rev-vdW-DF2 gives the band of the wag of GeH2 bonded to Ge and Si (mixed with the bend of SiH bonded to three Si; one mode per cell) at the reacting site after the step Ge2H6(g) → Ge2H5* + H* (at two bonded surface atoms (bare Si and bare Si)) on otherwise H-saturated Si(110) surface (1.3 nm² supercell) (remark: not checked against measurements; the product may have lower forms) an infrared intensity (per cell, field normal to the surface) of 49 km/mol.
r2SCAN+rVV10 gives the band of the bend of OH bonded to Si (mixed with the Si-O stretch of OH bonded to Si; motion of the slab's own bonds; 7 modes per cell) at the reacting site after the step O-H* + HfCl4 → O-HfCl3* + HCl on 4H-SiC(0001) slab with one OH adsorbed on every first-layer Si atom (1.0 nm² supercell) (remark: not checked against measurements; an idealized termination; the product may have lower forms) an infrared intensity (per cell, field normal to the surface) of 83 km/mol.
r2SCAN+rVV10 predicts that the band of the C-C stretch of CH3 bonded to C (mixed with the rock of CH3 bonded to C; the highest in wavenumber of 4 such; 2 modes per cell) at the reacting site after the step SiH3(NiPr2) → SiH3* + NiPr2* on clean (0001) surface of ruthenium (1.0 nm² supercell) (remark: not checked against measurements; the product may have lower forms) has an infrared intensity (per cell, field normal to the surface) of 2.4 km/mol.
DFT (PBEsol) gives the band of the Si-N stretch of NH2 bonded to Hf and Si (mixed with the wag of NH2 bonded to Si; 2 modes per cell) at the reacting site after the step N-H* + Hf(NMe2)4 → N-Hf(NMe2)3* + HNMe2 on β-Si3N4(10-10) with surface densities of 4.5 nm⁻² for NH2 and 4.5 nm⁻² for NH (1.3 nm² supercell) (remark: not checked against measurements; the product may have lower forms) an infrared intensity (per cell, field normal to the surface) of 42 km/mol.
DFT (PBEsol) predicts that the band of the symmetric Si-Cl stretch of Cl bonded to Si (mixed with the motion of the slab's own bonds; one mode per cell) at the reacting site after the step O-H* + SiCl4 → O-SiCl3* + HCl on hydroxylated α-Al2O3(0001) (15.3 bridging OH/nm²) (1.4 nm² supercell) (remark: not checked against measurements; the product may have lower forms; less sure, as it couples to atoms that were held; rough, from few k-points) has an infrared intensity (per cell, summed over both in-plane directions) of 13 km/mol.
DFT (PBEsol) predicts that the band of the rock of CH3 bonded to Si (the higher in wavenumber of 2 such; 2 modes per cell) at the reacting site after the step O-H* + SiMe3(NEt2) → O-SiMe2(NEt2)* + CH4 on hydroxylated (101) face of α-cristobalite SiO2 with 4.9 OH nm⁻² present as single silanols (1.6 nm² supercell) (remark: not checked against measurements; the product may have lower forms; rough, from few k-points) has an infrared intensity (per cell, summed over both in-plane directions) of 200 km/mol.
rev-vdW-DF2 predicts that the band of the bend of SiH bonded to two Ge and Si (2 modes per cell) at the reacting site after the step Si2H6(g) → Si2H5* + H* (at the two atoms of one dimer (bare Si and bare Si)) on clean 2×1-reconstructed Si0.5Ge0.5(001) surface (2.5 nm² supercell) (remark: not checked against measurements; the product may have lower forms) has an infrared intensity (per cell, field normal to the surface) of 0.2 km/mol.
r2SCAN+rVV10 gives the band of the Si-O stretch of O bonded to Ga and Si (mixed with the Ga-O stretch of O bonded to Ga and Si; one mode per cell) at the reacting site before the step O-H* + O-SiMe2(NMe2)* → (O)2SiMe2* + HNMe2 (earlier: SiMe2(NMe2)2 binds at O-H and loses NMe2 as HNMe2) on amorphous InGaZnO4 with 6.9 OH/nm² (1.2 nm² supercell) (remark: not checked against measurements; one small patch, and a learned potential made the glass) an infrared intensity (per cell, field normal to the surface) of 59 km/mol.
DFT (PBEsol) gives the band of the rock of CH2 bonded to two C (mixed with the rock of CH3 bonded to C; one mode per cell) at the reacting site after the step O-H* + Ru(EtCp)(dmpd) → O-Ru(EtCp)* + Hdmpd (dmpd = 2,4-dimethylpentadienyl) on hydroxylated monoclinic HfO2(-111), with 2.3 terminal OH and 2.3 bridging OH per nm² (1.3 nm² cell) (remark: not checked against measurements; the product may have lower forms) an infrared intensity (per cell, field normal to the surface) of 1.8 km/mol.
r2SCAN+rVV10 gives the band of the umbrella of CH3 bonded to C (mixed with the scissor of CH2 bonded to C and Ru; C-C stretch of CH2 bonded to C and Ru; the lower in wavenumber of 2 such; one mode per cell) at the reacting site after the step Ru(dmbd)(CO)3 → Ru(dmbd)(CO)2* + CO* (dmbd = 2,3-dimethylbutadiene) on clean (110) surface of tungsten (1.1 nm² supercell) (remark: not checked against measurements; the product may have lower forms) an infrared intensity (per cell, field normal to the surface) of 0.1 km/mol.
DFT (PBEsol) gives the band of the skeletal bend at C bonded to three C and Ru (mixed with the rock of CH3 bonded to C; the highest in wavenumber of 3 such; one mode per cell) at the reacting site after the step Ru(dmbd)(CO)3 → Ru(dmbd)(CO)2* + CO* (dmbd = 2,3-dimethylbutadiene) on bare Mo(110) (1.1 nm² cell) (remark: not checked against measurements; the product may have lower forms) an infrared intensity (per cell, field normal to the surface) of 0.0 km/mol.
DFT (PBEsol) predicts that the band of the wag of SiH2 bonded to C and Si (mixed with the rock of CH3 bonded to Si; Si-C stretch of CH3 bonded to Si; one mode per cell) at the reacting site after the step SiH3CH3(g) → SiH2CH3* + H* (at the two atoms of one dimer (bare Si and bare Si)) on clean 2×1-reconstructed Si0.25Ge0.75(001) surface (2.5 nm² supercell) (remark: not checked against measurements; the product may have lower forms; rough, from few k-points) has an infrared intensity (per cell, summed over both in-plane directions) of 25 km/mol.